[ωB97M-V/SMD//B3LYP-D4] NH3-assisted Si-O hydrolysis step in aqueous etching of SiO2 (modeled by the Si(OSiH3)3-OH cluster), microsolvated by 3 extra waters, 1 mol/L etchant, associative route (remark: this method missed its lab check; a structure keeps a stray imaginary mode): relative free energy ΔG of the adduct INT3 at 25 °C with the separated reactants as reference = 50.4 kJ mol⁻¹
[ωB97M-V/C-PCM//B3LYP-D4] the aqueous cleavage of the Si-N bond of Si(NH2)2(OH)-NHSiH3 (a cluster model of silicon nitride) by water, 4 further explicit waters, in pure water, associative path (remark: this method missed its lab check): relative free energy ΔG of the adduct INT3 at 25 °C with the separated reactants as reference = 35.9 kJ mol⁻¹, Gibbs free energy change from the separated reactants to the fourth intermediate (an adduct) at 25 °C = 32.7 kJ mol⁻¹, G_rel of the 5th TS (Si-N bond scission, T = 25 °C, referenced to separated reactants) = 41.9 kJ mol⁻¹, relative Gibbs energy of the post-reaction complex (25 °C, separated reactants as zero) = -24.4 kJ mol⁻¹
[LC-ωPBE-D3(BJ)/SMD//B3LYP-D4] H3PO4-assisted Si-N hydrolysis step in aqueous etching of SiCN (modeled by the SiF3-N(CH3)SiH3 cluster), microsolvated by 3 extra waters, 1 mol/L etchant, associative route (remark: this method missed its lab check): relative free energy ΔG of the adduct INT3 at 25 °C with the separated reactants as reference = -49.2 kJ mol⁻¹, ΔG(TS4) vs. separated reactants (Si-O breaks, H transfer, 25 °C) = 5.1 kJ mol⁻¹, Gibbs free energy change from the separated reactants to the fourth intermediate (an adduct) at 25 °C = -18.4 kJ mol⁻¹, relative Gibbs energy of the post-reaction complex (25 °C, separated reactants as zero) = -39.4 kJ mol⁻¹
[r2SCAN-D4/SMD//B3LYP-D4] aqueous cleavage of the Ge-N bond of Ge(OH)3-NHGeH3 (a cluster model of germanium oxynitride) by H2O2 (keeping its O-O bond), microsolvated by 3 extra waters, 1 mol/L etchant, associative route (remark: this method missed its lab check): relative free energy ΔG of the adduct INT3 at 25 °C with the separated reactants as reference = -18.0 kJ mol⁻¹, free energy of the Ge–N bond-breaking transition state TS4 relative to the isolated reactants at 25 °C = 22.4 kJ mol⁻¹, relative Gibbs energy of the post-reaction complex (25 °C, separated reactants as zero) = -17.8 kJ mol⁻¹
[ωB97M-V/C-PCM//B3LYP-D4] the aqueous cleavage of the Si-Ge bond of Si(OH)3-Ge(GeH3)3 (a cluster model of SiGe) by water, 3 further explicit waters, in pure water, associative path (remark: this method missed its lab check): Gibbs energy at 25 °C of the third reaction intermediate (bond broken, new group bonded to the center) minus that of the separated reactants = 43.7 kJ mol⁻¹, Gibbs free energy of the fourth transition state (H transfer) relative to the separated reactants at 25 °C = 37.5 kJ mol⁻¹, relative Gibbs energy of the post-reaction complex (25 °C, separated reactants as zero) = -59.8 kJ mol⁻¹
[PBE0-D3(BJ)/SMD//B3LYP-D4] Si(CH3)(NH2)2-NHSiH3 + HF2⁻ + NH4⁺ reaction (aqueous, Si-N cleavage, SiCN cluster model), 1 M pre-complexed etchant, +3 explicit H2O, associative route (remark: this method missed its lab check): relative free energy ΔG of the adduct INT3 at 25 °C with the separated reactants as reference = -26.9 kJ mol⁻¹, Gibbs free energy of the fourth transition state (H transfer) relative to the separated reactants at 25 °C = -8.7 kJ mol⁻¹, Gibbs free energy change from the separated reactants to the fourth intermediate (an adduct) at 25 °C = -6.9 kJ mol⁻¹, free energy ΔG at 25 °C of transition state 5 (transfer of hydrogen) relative to the free reactants = 5.0 kJ mol⁻¹, Gibbs free energy of the fifth intermediate (adduct) relative to the separated reactants at 25 °C = 4.5 kJ mol⁻¹, ΔG(isolated reactants → TS6) at 25 °C with the Si-N bond breaking in TS6 = 8.2 kJ mol⁻¹